First-principles data

[transition-state theory on optB88-vdW//r²SCAN+rVV10] amorphous SiO2 with 4.1 OH per nm², tetrakis(dimethylamido)hafnium adsorbed on a full inhibitor layer of 2,2,6,6-tetramethyl-3,5-heptanedione (enol) (bound by Hthd + OH* → C11H19O2* + H2O; 1.4 per nm²), 1.45 nm² cell (remark: not checked against measurements; one patch of a glass that a learned potential made; the reference layer relaxed to a lower form; the slab has a lower form; with estimated vibrations): Arrhenius activation energy for molecular desorption (250 °C) = 1.05 eV, log10 of the molecular desorption rate constant in s⁻¹ at 150 °C = 6.6, log10 of the molecular desorption rate constant in s⁻¹ at 250 °C = 9.0, log10 of the molecular desorption rate constant in s⁻¹ at 350 °C = 10.6
[r²SCAN+rVV10] otherwise passivated Si(001)-(2×1):Cl surface, reaction SnCl2(g) → SnCl2* (addition to dangling bonds; the Sn atom bridges the two sites) at the two atoms of one dimer (bare Si and bare Si), 2.36 nm² surface cell (remark: its k-points omit Γ, so the gap may be too wide): highest occupied level of the slab relative to the vacuum level before the reaction = -6.06 eV, slab LUMO energy relative to vacuum before the reaction step = -4.90 eV
[rev-vdW-DF2//r²SCAN+rVV10] Ti(NMe2)4 adsorbed on bare amorphous InGaZnO4, not dissociated, surface concentration 0.86E14 cm-2 (remark: not checked against measurements; one small patch, and a learned potential made the glass; at best metastable, as a reacted form is lower in r2SCAN+rVV10): ΔE_ads (negative means binding) = -2.86 eV
[optB88-vdW//rev-vdW-DF2] RuO2/Ru(10-15) (remark: the same calculation in rev-vdW-DF2 missed its lab check on binding energies): Gibbs adsorption energy within the harmonic approximation at 200 °C and 10 Pa = -5.04 eV, Gibbs adsorption energy within the harmonic approximation at 300 °C and 10 Pa = -4.77 eV, Gibbs adsorption energy within the harmonic approximation at 400 °C and 10 Pa = -4.49 eV
[RPBE//rev-vdW-DF2] reaction Mo((CH3)3CN)2Cl2* + O* → Mo(CH3C(CH2)(CH3)N)((CH3)3CN)Cl2* + OH* on Mo(110) (remark: this method puts whole depositions too far uphill): reaction energy relative to isolated adsorbed species, without coadsorbate interactions = 1.03 eV
[rev-vdW-DF2//r²SCAN+rVV10] amorphous HfO2 with 6.7 OH per nm², reaction O-H* + HfCp2Me2 → O-Hf(C5H5)Me2* + CpH (HfCp2Me2 = bis(cyclopentadienyl)dimethylhafnium) at a full inhibitor layer of butanethiol (bound by BuSH + OH* → C4H9S* + H2O; 3.3 per nm²), 1.19 nm² cell (remark: not checked against measurements; a surface atom is drawn up, over an unknown barrier; an unconfirmed saddle; one patch of a glass that a learned potential made): apparent barrier (transition state vs. separated reactants) = 2.08 eV, activation barrier from the adsorbed state = 2.69 eV, ETS(inhibited) − ETS(uninhibited), each at its best site = 1.85 eV
[LC-ωPBE-D3(BJ)/SMD//B3LYP-D4] step [B(OH)4]⁻ + HF → [BF(OH)3]⁻ + H2O in aqueous medium, undissociated species, c = 1 mol/L, pure H2O as implicit solvent only (remark: ωB97M-V favors borates' fluorination far too much, to judge by measurements; the continuum hydrates HF too weakly): Gibbs free energy of reaction at 25 °C = -56.6 kJ mol⁻¹
[scalar-relativistic ωB97M-V] isolated neutral Br–Br diatomic system, lowest state found, impact parameter b = 0, vs. Ecm (remark: not checked against measurements): r_min at 1 eV = 1.845 Å, r_min at 3 eV = 1.760 Å, r_min at 10 eV = 1.596 Å, r_min at 30 eV = 1.383 Å, r_min at 100 eV = 1.106 Å, r_min at 300 eV = 0.845 Å
[ωB97X-D3(BJ)] gaseous TiH2⁺, quartet, rearranged, cation of: titanium dihydride: E_ZPE = 0.385 eV
[ωB97X-D3(BJ)] gas-phase reaction Nb((CH3)3CN)(N(CH3)2)3 + H2O → Nb((CH3)3CNH)(N(CH3)2)3(OH): product H-O distance for the bond that was broken = 4.04 Å, Mayer bond index for the cleaved H-O bond in the product = 0.00, new Nb–O bond length in the product = 1.97 Å, Mayer bond order of the product's new niobium–oxygen bond = 1.01, new H–N bond length in the product = 1.02 Å, Mayer bond order of the product's new hydrogen–nitrogen bond = 0.92
[hybrid DFT (HSE06)] ZnO, Cu_Zn-Vac_Zn, lowest-energy configuration for each charge state (remark: not checked against measurements): defect relaxation volume for q = 0 = 2.4 Å^3, strain derivative of the formation energy in charge state 0 under tensile biaxial strain in the (001) plane = -18 meV/%, dE_f/dε for uniaxial stress ∥ [100] (ε > 0 in tension, q = 0, min. over orientations) = -15 meV/%, rate of change of the formation energy with uniaxial-stress tensile strain along [100], q = 0, highest value over orientations = 15 meV/%
[hybrid DFT (HSE06)] beta-Si3N4 (P6_3/m), Ta_i, charge +3, spin 1, about S6 symmetry, nucleus: N with 3 Si at 1.78 to 1.80 Å and 1 Ta at 2.34 Å, 2.34 Å from the atom with the most spin, mean of 6 alike: p-projected spin magnetization within the atom's PAW sphere = -0.007 electrons
[LAK] Ti5Si3 (P63/mcm), r2SCAN structure: product of bulk resistivity and electron mean free path for current along a, with constant mean free path = 27.2 ×10⁻¹⁶ Ω m², ρ₀λ product along c (constant mean free path approximation) = 16.0 ×10⁻¹⁶ Ω m², ratio λ/⟨σ⟩ of mean free path to direction-averaged conductivity (constant λ) = 22.1 ×10⁻¹⁶ Ω m²
[ωB97X-D3(BJ)] gaseous AlCl2(OSiH3)⁻, doublet, anion of: dichloro(siloxo)aluminium: net Hirshfeld charge on the Al atom = 0.17 e, q_Hirshfeld per Cl atom = -0.36 e, Hirshfeld charge on the siloxo ligand = -0.46 e, Hirshfeld ρs(Al) = 0.78, Hirshfeld spin on each Cl = 0.08, Hirshfeld spin population on the siloxo ligand = 0.06
[DFT-PBEsol] bare α-Al2O3(0001) slab, band of the skeletal bend at Al bonded to six O (mixed with the Hf-O stretch of O bonded to three Al and Hf; antisymmetric Al-O stretch of O bonded to three Al and Hf; one mode per cell) at the reacting site after the step HfCl4 → HfCl3* + Cl*, 1.4 nm² supercell (remark: such values missed their lab check in r2SCAN+rVV10; the product may have lower forms): harmonic vibrational wavenumber ν̃ = 743 cm⁻¹
[DFT-PBEsol] C impurity at the Σ5 (210)[001] symmetric tilt grain boundary in face-centered cubic Rh, one segregated atom for every 0.81 nm² of boundary (remark: only its sign in r2SCAN was checked against measurements): ΔW_sep per solute atom (Rice-Wang), solute at the most stable site of either fracture surface, negative for embrittlement = -0.22 eV
[PBE0-D3(BJ)//ωB97X-D3(BJ)] gaseous TiOI2, name: diiodooxotitanium (remark: not checked against measurements): vertical ionization potential = 9.58 eV, AIE (cation rearranges) = 9.23 eV, adiabatic electron affinity EA_ad = 2.84 eV
[r²SCAN-D4//ωB97X-D3(BJ)] addition MoOCl4(g) + BCl3(g) → Mo(BCl2O)Cl5(g) (remark: not checked against measurements): TS enthalpy at 298 K relative to separated reactants (singlet pathway, step 1 of 2) = 47.2 kJ mol⁻¹